formula, functional, interface separation energy [J m-2], shortest interatomic distance across the interface [Å], interface dipole potential [eV]
B1 NaI(100) on a tetragonal GeO2(100) substrate, r²SCAN+rVV10, 0.412, 2.43, -0.107